Computed values

Task: estimate the PET-MAD-S 1.6 (machine-learned potential) result for Al₂AsN in P4/mmm, tetragonal (-4.5% uniaxial strain along [100]) (remark: without LO-TO splitting).
Answer: top optical phonon 492 cm-1